DFT results

At the r2SCAN+rVV10 level, Sr5Ir4As4Br2F4 (I4/mmm) shows a bulk modulus of 70 GPa. According to DFT (r2SCAN), cesium hexafluoroarsenate (#166) has a bulk modulus of 13 GPa.